Crystal & Space group & System & Theory & Remark & Result & measured \\
\hline
cubic PtTiSi(110) slab & F$\bar{4}$3m & 8.3 Å thick film & rev-vdW-DF2 & - & E$_{vac}$ − E$_{CBM}$ 4.23 eV & - \\
BiSbSeTe2 & R3m & sheet, 2 layers & PBE+D3 & doubtful & E$_{vac}$ − E$_{CBM}$ 4.19 eV & - \\
Zr2CS MAX phase & P63/mmc & N substituting for C, 25% N & DFT-LDA & - & electronic density of states near the Fermi level (within about 0.4 eV) 0.294 states/eV per atom & - \\
hcp Sc & P63/mmc & (10-11) surface, 5.0 Å film & DFT-LDA & - & WF 3.44 eV & Sc (hcp, P63/mmc): work function = 3.5 eV \\
orthorhombic Hg$_{2}$CoHf$_{3}$Y$_{3}$ & Amm2 & neutral yttrium-on-mercury antisite defect, 27-atom supercell & DFT (PBE) & - & electronic density of states near the Fermi level (within about 0.4 eV) 1.092 states/eV per atom & - \\
trigonal GaIn$_{2}$SbAs$_{2}$(11$\bar{2}$0) slab & P3m1 & 6.6 Å thick film & DFT (PBE) & - & VBM depth below vacuum 4.82 eV & - \\
orthorhombic nickel germanide(100) slab & Pnma & 5.3 Å thick film & DFT (PBE) & - & WF 4.45 eV & - \\
orthorhombic Zn$_{2}$Ba & Imma & barium-site lanthanum, 1 out of 8 & DFT (PBE) & doubtful & length of lattice vector c 7.736 Å & - \\
4H-germanium(0001) slab & - & 6.6 Å layer with hydrogen surface passivation & DFT (PBE) & doubtful: it includes the strain energy of another functional's geometry & excess energy per unit surface area vs. the bulk and free H$_{2}$ molecules 0.233 J/m^2 & - \\
chalcopyrite cadmium germanium arsenide(110) slab & I$\bar{4}$2d & 4.3 Å thick film & r2SCAN meta-GGA & - & E$_{vac}$ − E$_{CBM}$ 4.39 eV & - \\
orthorhombic PtBa$_{2}$H$_{6}$(110) slab & Cmce & 5.4 Å thick film & DFT (PBE) & - & VBM depth below vacuum 3.68 eV & - \\
Tl$_{2}$O (thallium(I) oxide) & - & neutral oxygen vacancy in a sheet, 36-atom supercell, O-rich conditions & MACE-MPA-0+D3(BJ) (machine-learned potential) & - & E$_{form}$ 2.37 eV & - \\